First-principles data

With r2SCAN meta-GGA, we obtain for Sr<sub>2</sub>ZnO<sub>2</sub>Cl<sub>2</sub> [I4/mmm, #139] a formation energy of -2.56 eV/atom.
Calculations on Li<sub>6</sub>Al<sub>2</sub>GeO<sub>8</sub> [P-1, #2] with r2SCAN meta-GGA yield a formation energy of -2.50 eV/atom.
With r2SCAN+rVV10, we obtain for copper hafnium telluride (Cu<sub>4</sub>HfTe<sub>4</sub>) [P-43m, #215] a formation energy of -0.31 eV/atom.
With r2SCAN meta-GGA, we obtain for InNbTeO<sub>5</sub>(TeO<sub>3</sub>) [Pca2<sub>1</sub>, #29] a formation energy of -1.79 eV/atom.
With r2SCAN meta-GGA, we obtain for Ni12Sn3Te2 [C2/m] a formation energy of -0.14 eV/atom.
With r2SCAN meta-GGA, we obtain for lithium zinc sulfide (Li<sub>2</sub>Zn<sub>3</sub>S<sub>4</sub>) [P-4m2, #115] a formation energy of -1.10 eV/atom.
Calculations on Au3Bi5Sb [P31m] with r2SCAN+rVV10 yield a formation energy of 0.01 eV/atom.
With r2SCAN meta-GGA, we obtain for Pb<sub>2</sub>CdTeO<sub>6</sub> [P2<sub>1</sub>/c, #14] a formation energy of -1.26 eV/atom.
Experimentally, LaBr3 (P63/m) has a formation enthalpy of -907.09 kJ/mol, or -2.3503 eV/atom (298 K). With r2SCAN+rVV10, we obtain for hexagonal lanthanum tribromide a formation energy of -2.30 eV/atom.
With r2SCAN meta-GGA, we obtain for MoIrCu intermetallic [P2/m, #10] a formation energy of -0.11 eV/atom.
With r2SCAN+rVV10, we obtain for barium bismuth telluride (Ba<sub>4</sub>Bi<sub>2</sub>Te) [I-42d, #122] a formation energy of -1.49 eV/atom.
Calculations on sodium hexafluoroscandate [R3, #146] with r2SCAN meta-GGA yield a formation energy of -3.52 eV/atom.
Calculations on lithium indium disulfide [Pna2<sub>1</sub>, #33] with r2SCAN meta-GGA yield a formation energy of -1.14 eV/atom.
With HSE06 hybrid DFT, we obtain for Pr<sub>6</sub>O<sub>6</sub>S<sub>5</sub> [Amm2, #38] a formation energy of -2.80 eV/atom.
With r2SCAN+rVV10, we obtain for CaSiSe<sub>3</sub> [P2<sub>1</sub>/c, #14] a formation energy of -1.18 eV/atom.
With r2SCAN meta-GGA, we obtain for Ca<sub>3</sub>Pr<sub>3</sub>Mg<sub>4</sub>Pd<sub>12</sub> intermetallic [R3m, #160] a formation energy of -0.72 eV/atom.